Calculated properties

At the MACE-MPA-0 (machine-learned potential) level, a (100)-oriented surface of Sc₄O₃Se₂S [C2, no. 5] (d_slab = 17.5 Å) (remark: doubtful: the cells may differ in a second way, such as a distortion that only some of them made, so their differences needn't come from the stated change) shows a surface energy of -0.25 J/m2.
At the EAM (force field) level, a (001)-oriented surface of Fe₃Ni₂ [C2/m, no. 12] (d_slab = 11.0 Å) shows a surface energy of 1.94 J/m2.
At the DFT-LDA level, a (010)-oriented surface of oP10-iron tetraboride (d_slab = 7.9 Å) (remark: doubtful: it includes the strain energy of another functional's geometry) shows a surface energy of 4.18 J/m2.
At the SevenNet-l3i5 (machine-learned potential) level, a (100)-oriented surface of TiSi (titanium monosilicide) [Cmmm, no. 65] (d_slab = 14.5 Å) shows a surface energy of 1.40 J/m2.
At the CHGNet 0.3.0+D3(BJ) (machine-learned potential) level, a (001)-oriented surface of ordered Ge₀.₅Si₀.₅O₂ [P4̄2₁m, no. 113] (d_slab = 11.2 Å) shows a surface energy of 2.14 J/m2.
At the GGA-PBE level, a (001)-oriented surface of B33 ZrNi [Cmcm, no. 63] (d_slab = 8.1 Å) shows a surface energy of 1.86 J/m2.
According to GGA-PBE, a (112̄0)-oriented surface of ordered W₀.₅Mo₀.₅Sb [P6̄m2, no. 187] (d_slab = 7.1 Å) has a surface energy of 0.78 J/m2.
According to PET-OMat-S (machine-learned potential), the (001) surface of Li9Al4 [C2/m] (15.5 Å film) has a surface energy of 0.66 J/m2.
At the revPBE level, a (001)-oriented surface of NiB (nickel monoboride) [Cmcm, no. 63] (d_slab = 10.4 Å) (remark: doubtful: it includes the strain energy of another functional's geometry) shows a surface energy of 2.25 J/m2.
According to MACE-MPA-0 (machine-learned potential), the (11-20) surface of KScO2 [R-3m] (4.8 Å film) has a surface energy of 1.06 J/m2.
According to Stillinger-Weber (force field), a (110)-oriented surface of zinc-blende cadmium sulfide [F4̄3m, no. 216] (d_slab = 12.4 Å) has a surface energy of 0.92 J/m2.
At the WC level, a (001)-oriented surface of rutile tin dioxide [P4₂/mnm, no. 136] (d_slab = 6.4 Å) shows a surface energy of 1.80 J/m2.
According to PBE+D3(BJ), a (001)-oriented surface of orthorhombic dicalcium stannide (d_slab = 19.2 Å) (remark: doubtful: it includes the strain energy of another functional's geometry) has a surface energy of 1.17 J/m2.
According to GGA-PBE, a (111)-oriented surface of fluorite-type AuIn₂ (d_slab = 7.7 Å) has a surface energy of 0.48 J/m2.
According to EAM (force field), a (112̄0)-oriented surface of PtAu [P6̄m2, no. 187] (d_slab = 6.9 Å) has a surface energy of 0.81 J/m2.
At the r2SCAN meta-GGA level, a (110)-oriented surface of D03 Mg₃La (d_slab = 5.3 Å) (remark: doubtful: it includes the strain energy of another functional's geometry) shows a surface energy of 0.85 J/m2.
At the GGA-PBEsol level, the (11-20) surface of FeCoNi [P3m1] (4.9 Å film) shows a surface energy of 2.68 J/m2.
At the DFT-LDA level, a (111)-oriented surface of Cu3Au-type ScIr₃ (d_slab = 11.2 Å) (remark: doubtful: it includes the strain energy of another functional's geometry) shows a surface energy of 2.50 J/m2.
According to r2SCAN+SOC, a (001)-oriented surface of W₂Mo₅ [C2/m, no. 12] (d_slab = 15.7 Å) (remark: doubtful: it includes the strain energy of another functional's geometry) has a surface energy of 3.40 J/m2.
At the DFT-LDA level, the (001) surface of PdNi [C2/m] (8.6 Å film) (remark: doubtful: it includes the strain energy of another functional's geometry) shows a surface energy of 2.42 J/m2.
At the MEAM (force field) level, the (100) surface of Pd3Fe [Pmmn] (6.7 Å film) (remark: doubtful: the cell isn't fully relaxed) shows a surface energy of 1.69 J/m2.
At the RPBE level, a (001)-oriented surface of tetrarooseveltite (bismuth arsenate) (d_slab = 11.9 Å) (remark: doubtful: it includes the strain energy of another functional's geometry) shows a surface energy of 0.26 J/m2.
At the GGA-PBEsol level, the (11-20) surface of HfZrCN [R3m] (8.1 Å film) shows a surface energy of 3.32 J/m2.
At the GGA-PBEsol level, a (100)-oriented surface of Hg₃SeTe₂ [I4̄m2, no. 119] (d_slab = 9.0 Å) shows a surface energy of 0.17 J/m2.